Pd3V13 in Amm2, neutral vacant vanadium site (site 4 of 7), 32-atom supercell by DFT-r2SCAN (remark: doubtful: a label or description may not fit the structure that was computed) → mean outward displacement of first-shell atoms from the defect site -0.035 Å
Nb2Ru in I4/mmm, neutral Nb vacancy, 27-atom cell by DFT-r2SCAN → mean outward displacement of first-shell atoms from the defect site -0.023 Å, maximum host-atom displacement 0.189 Å
GeSi11 in R3, neutral vacant Si site (site 3 of 7), 48-atom supercell by DFT-r2SCAN → mean outward displacement of first-shell atoms from the defect site -0.134 Å, maximum host-atom displacement 0.192 Å
Hf2Nb2C3 in P-1, neutral C vacancy (next to 3 Hf and 3 Nb), 35-atom cell by DFT-r2SCAN → mean outward displacement of first-shell atoms from the defect site 0.061 Å, maximum host-atom displacement 0.108 Å
Al3Ti2Hf4C3 in C2/c, neutral antisite Al on the Ti sublattice, 24-atom supercell by DFT-r2SCAN → mean outward displacement of first-shell atoms from the defect site 0.029 Å, maximum host-atom displacement 0.038 Å
NaLiH2S2 in C2, neutral Li-on-Na antisite, 24-atom cell by DFT-HSE06 → mean outward displacement of first-shell atoms from the defect site -0.076 Å, maximum host-atom displacement 0.205 Å
Cu3Pd4As in I4/mmm, neutral vacant Cu site (next to 4 As, 2 Cu and 8 Pd), 32-atom supercell by DFT-r2SCAN → mean outward displacement of first-shell atoms from the defect site -0.022 Å, maximum host-atom displacement 0.100 Å
ordered W0.25Mo0.75SSe0.5Te0.5 in P3m1, neutral antisite Se on the S sublattice (site 1 of 4), 36-atom supercell by r2SCAN+D3(BJ) → mean outward displacement of first-shell atoms from the defect site 0.044 Å, maximum host-atom displacement 0.048 Å
Ag3Bi3ZrS8 in R-3m, neutral Ag-on-S antisite (5-fold site), 30-atom cell by DFT-PBEsol → mean outward displacement of first-shell atoms from the defect site -0.006 Å, maximum host-atom displacement 0.564 Å
In5RuLa in P4/mmm, neutral vacant La site, 28-atom supercell by DFT-r2SCAN → mean outward displacement of first-shell atoms from the defect site -0.120 Å, maximum host-atom displacement 0.146 Å
V3TaTe8 in P-6m2, neutral vacant Te site (site 2 of 4), 36-atom supercell by rVV10 → mean outward displacement of first-shell atoms from the defect site 0.537 Å, maximum host-atom displacement 1.798 Å
Ni2CuAl3 in P21/m, neutral Cu vacancy, 24-atom cell by DFT-r2SCAN → mean outward displacement of first-shell atoms from the defect site -0.025 Å, maximum host-atom displacement 0.114 Å
CuKS in P6_3/mmc, neutral vacant S site, 24-atom supercell by DFT-r2SCAN → mean outward displacement of first-shell atoms from the defect site -1.028 Å, maximum host-atom displacement 1.150 Å
V3Zn2O8 in C2/m, neutral vacant O site (site 1 of 3), 26-atom supercell by DFT-r2SCAN (remark: doubtful: the cells may be in different spin or electronic states, so their differences needn't come from the stated change) → mean outward displacement of first-shell atoms from the defect site -0.048 Å, maximum host-atom displacement 0.339 Å
Fe4ZrHf2Ge4 in C2/m, neutral antisite Zr on the Hf sublattice, 33-atom supercell by DFT-r2SCAN → mean outward displacement of first-shell atoms from the defect site 0.041 Å
MoNi7 in P-6m2, neutral Mo-on-Ni antisite (site 3 of 3), 24-atom cell by DFT-r2SCAN → mean outward displacement of first-shell atoms from the defect site 0.031 Å, maximum host-atom displacement 0.061 Å
Pt4ScCa2Si3 in C222, neutral vacant Ca site, 30-atom supercell by DFT-PBEsol → mean outward displacement of first-shell atoms from the defect site -0.016 Å, maximum host-atom displacement 0.166 Å
SnHgAg2Te4 in I-42m, neutral antisite Te on the Ag sublattice, 32-atom supercell by DFT-r2SCAN → mean outward displacement of first-shell atoms from the defect site 0.234 Å, maximum host-atom displacement 1.180 Å
Zn4Cu3Ti in P4/mmm, neutral antisite Zn on the Ti sublattice, 32-atom supercell by DFT-r2SCAN → mean outward displacement of first-shell atoms from the defect site -0.014 Å, maximum host-atom displacement 0.054 Å
SnCuPd2 in P4/mmm, neutral antisite Sn on the Cu sublattice, 32-atom supercell by DFT-r2SCAN → mean outward displacement of first-shell atoms from the defect site 0.055 Å, maximum host-atom displacement 0.176 Å
Al2NiCoIr2Zr2 in P-4m2, neutral vacant Zr site, 32-atom supercell by DFT-r2SCAN (remark: doubtful) → mean outward displacement of first-shell atoms from the defect site -0.376 Å, maximum host-atom displacement 1.333 Å
AlAuNb in P6_3/mmc, neutral vacant Nb site, 36-atom supercell by DFT-r2SCAN → mean outward displacement of first-shell atoms from the defect site -0.041 Å, maximum host-atom displacement 0.185 Å
CoMn2Cr in P4/mmm, neutral antisite Mn on the Co sublattice, 32-atom supercell by DFT-r2SCAN (remark: doubtful: a label or description may not fit the structure that was computed) → mean outward displacement of first-shell atoms from the defect site 0.031 Å
V3Ti5C4 in Cm, neutral vacant Ti site (site 2 of 5), 36-atom supercell by DFT-r2SCAN → mean outward displacement of first-shell atoms from the defect site 0.097 Å, maximum host-atom displacement 0.136 Å
MgSc2Au4In in R-3m, neutral In vacancy, 32-atom cell by DFT-r2SCAN → mean outward displacement of first-shell atoms from the defect site -0.060 Å, maximum host-atom displacement 0.104 Å
AgMgCl3 in R-3, neutral vacant Ag site, 40-atom supercell by DFT-r2SCAN → mean outward displacement of first-shell atoms from the defect site -0.067 Å, maximum host-atom displacement 2.430 Å
MgCd6S3Te4 in R3m, neutral Te vacancy (site 3 of 4), 42-atom cell by DFT-r2SCAN → mean outward displacement of first-shell atoms from the defect site -0.446 Å, maximum host-atom displacement 0.710 Å
TaW3S2Se6 in P-6m2, neutral Se-on-S antisite, 48-atom cell by r2SCAN+D3(BJ) → mean outward displacement of first-shell atoms from the defect site 0.034 Å, maximum host-atom displacement 0.036 Å
In5AlP3Sb3 in Cm, neutral P-on-In antisite (site 3 of 5), 36-atom cell by DFT-r2SCAN → mean outward displacement of first-shell atoms from the defect site -0.127 Å, maximum host-atom displacement 0.325 Å
Mo6CaTe6 in P-6, neutral vacant Te site (site 2 of 2), 26-atom supercell by DFT-r2SCAN → mean outward displacement of first-shell atoms from the defect site 0.007 Å, maximum host-atom displacement 0.223 Å
Ga3Au4La in P4/mmm, neutral antisite Au on the Ga sublattice (8-fold site), 32-atom supercell by DFT-r2SCAN → mean outward displacement of first-shell atoms from the defect site 0.104 Å, maximum host-atom displacement 0.106 Å
Au3Cr in I4/mmm, neutral vacant Cr site, 32-atom supercell by DFT-r2SCAN → mean outward displacement of first-shell atoms from the defect site -0.025 Å, maximum host-atom displacement 0.026 Å